Calculated properties

OFR2 run on Nb-Co-Cu compound NbCo2Cu (Fm-3m), neutral cobalt on the niobium site, relative to the pure elements, supercell of 32 atoms (remark: doubtful: it includes the strain energy of another functional's geometry) finished: formation energy = 1.6 eV
HISS run on Ti-Cu compound Ti3Cu2 (I4/mmm), (110) slab, 6.5 Å slab finished: calculated band gap = 0.0 eV
vdW-DF2 run on MgCN2 (R-3m) finished: hole mass (harmonic mean over directions) = 1.266 m_e
DFT (r2SCAN) run on Cu2MnSiS4 (I-42m), neutral silicon vacancy, 32-atom host supercell finished: mean outward shift of the defect site's first shell of neighbours = 0.095 Å, largest shift of a host atom = 0.166 Å
PET-OMAD-S (machine-learned potential) run on Ga3B3NAs5 (P2), neutral interstitial nitrogen, relative to the pure elements, supercell of 24 atoms finished: formation energy = 0.4 eV
hybrid DFT (HSE06) run on RbCrVCl6, (11-20) film, about 9 Å thick finished: magnetic moment = 0.7 μB per atom
DFT (r2SCAN) run on Ca-La-Zn-Ga compound Ca2LaZn2Ga2 (R-3m) finished: volume = 26 Å³ per atom
DFT (r2SCAN) run on LiFeAs2O7 (C2), Si substituting for As, 1 in 6 finished: substitution energy = -3.3 eV
HISS run on InP (P42/mnm), (001) surface, 14.6 Å film finished: calculated smallest direct gap = 1.782 eV; vs measured: bulk InP (zinc blende, F-43m): band gap 1.34 eV (300 K)
DFT (PBEsol) run on Zn6S3Se2Te (Cm), neutral interstitial tellurium, relative to the pure elements, supercell of 36 atoms finished: formation energy = 3.0 eV
DFT (PBEsol) run on Bi3Sb2S (C2/m) finished: volume = 29 Å³ per atom
r2SCAN+D3(BJ)+SOC run on potassium copper zirconium selenide KCuZrSe3 (Cmcm), substitutional bismuth on the selenium site (3-fold site), 1 of 18 replaced (remark: doubtful: it includes the strain energy of another functional's geometry) finished: substitution energy = 2.9 eV
DFT (r2SCAN) run on hafnium silver sulfide Hf2AgS4 (Fd-3m), substitutional gold on the silver site, doped with 25% gold finished: density of states within about 0.4 eV of the Fermi level = 0.363 states/eV per atom
DFT-LDA run on SrNiSi3 (I4mm), (100) surface, 6.2 Å film (remark: doubtful: it includes the strain energy of another functional's geometry) finished: surface energy = 1.2 J/m²
rVV10 run on Pd4Te (P-421c), (001) surface, 5.7 Å film finished: work function = 4.9 eV
DFT (r2SCAN) run on LaHfP2 (R-3m), neutral Hf-on-La antisite, 28-atom cell finished: density of states within about 0.4 eV of the Fermi level = 0.366 states/eV per atom
hybrid DFT (HSE06) run on La-Au compound LaAu2 (Imma), (110) slab, 9.8 Å slab (remark: doubtful: it includes the strain energy of another functional's geometry) finished: surface energy = 0.9 J/m²
DFT (r2SCAN) run on barium nickel oxide Ba2NiO4 (I4/mmm), substitutional potassium on the barium site, doped with 10% potassium finished: density of states within about 0.4 eV of the Fermi level = 0.728 states/eV per atom, spin polarisation near the Fermi level = -36.86 %, net spin moment of the cell = 4.902 μB, largest spin moment on one atom = 0.725 μB
DFT-LDA run on CsUAuSe3 (Cmcm), (110) surface, 8.0 Å film (remark: doubtful: it includes the strain energy of another functional's geometry) finished: surface energy = 0.6 J/m²
DFT (PBEsol) run on francium silver fluoride FrAgF5 (C2/m) finished: elastic Debye temperature = 153.1 K
sX-LDA run on ordered GaP0.2Sb0.8 (Imm2) finished: calculated smallest direct gap = 0.348 eV
DFT (r2SCAN) run on Ta3B2As (P63/mmc), neutral interstitial tantalum, relative to the pure elements, supercell of 36 atoms finished: formation energy = 7.1 eV
MS1 run on Ca3Mg2Cu2As4 (P-3m1), Cd substituting for Cu, 1 in 6 finished: calculated widest gap near the Fermi level = 0.417 eV, calculated gap between filled and empty levels = 0.000 eV
DFT (PBEsol) run on Al4GaSb3Se3 (Pmm2) finished: hole mass (harmonic mean over directions) = 0.211 m_e, energy of mixing from Al5Sb3Se3 and Ga5Sb3Se3 in the Pmm2 structure = -22.20 meV/atom
PET-OMat-S (machine-learned potential) run on cadmium nickel fluoride CdNiF4 (Cmmm) finished: shear modulus (Hill average) = 28.77 GPa, Young's modulus (Hill average) = 78.00 GPa, Poisson's ratio (Hill average) = 0.356, longitudinal speed of sound in a polycrystal = 5.080 km/s, transverse speed of sound in a polycrystal = 2.404 km/s, elastic Debye temperature = 336.2 K
DFT (r2SCAN) run on tantalum tin oxide Ta2SnO6 (C2/c), substitutional scandium on the tantalum site, 1 of 8 replaced finished: lattice constant a = 17.15 Å, lattice constant b = 4.857 Å, lattice constant c = 5.642 Å, mean distance from the doped site to its 6 nearest neighbours = 2.147 Å, change in volume per atom = 0.334 %
DFT (r2SCAN) run on calcium platinum silicide Ca2Pt6Si3 (P31m), neutral silicon on the platinum site (10-fold site), relative to the pure elements, supercell of 33 atoms finished: formation energy = 0.7 eV
SG4 run on tantalum nickel boride TaNiB (Cmcm), (001) slab, 7.6 Å slab finished: calculated band gap = 0.0 eV
PBEsol+DMFT run on manganese nickel arsenide MnNi14As (P4/mmm), neutral nickel vacancy (site 3 of 5), 32-atom host supercell finished: largest lasting moment of a d shell in the paramagnet = 3.562 μB, largest instantaneous moment of a d shell = 3.716 μB
r2SCAN+rVV10 run on Ba3Fe2O5Te (P4/mmm), N substituting for O (site 2 of 2), 1 in 15 (remark: not the ground state; doubtful: the cells may differ in a second way, such as a distortion that only some of them made, so their differences needn't come from the stated change) finished: density of states within about 0.4 eV of the Fermi level = 0.268 states/eV per atom, spin polarisation near the Fermi level = -40.26 %
r2SCAN+rVV10 run on manganese iron nitride MnFe3N4 (I-42m), substitutional cobalt on the manganese site, 1 of 4 replaced finished: density of states within about 0.4 eV of the Fermi level = 0.666 states/eV per atom
hybrid DFT (HSE06) run on Ir-Pd compound IrPd5 (P-6m2), (11-20) slab, 5.5 Å slab finished: calculated band gap = 0.0 eV